Calculated properties

At the DFT-PBE level, MoTa2VO8 in Cm, monoclinic shows an average distance between each V atom and its closest neighbour of 1.897 Å and an average distance between each Ta atom and its closest neighbour of 1.896 Å.